Compound; Symmetry; Case; Functional; Remark; Result
cubic Pd7Cu; Fm-3m, #225; Co incorporated on the Cu sublattice, 1 of 4 replaced; hybrid DFT (HSE06); -; "spin polarization P close to the Fermi level -68.43 %; highest spin magnetic moment among all atomic sites 2.575 Bohr magnetons"
tetragonal TaRu2Pt; P4/mmm, #123; neutral Ta on the Ru site, 32-atom supercell, elemental reference states; hybrid DFT (HSE06); doubtful: it includes the strain energy of another functional's geometry; E_f 0.06 eV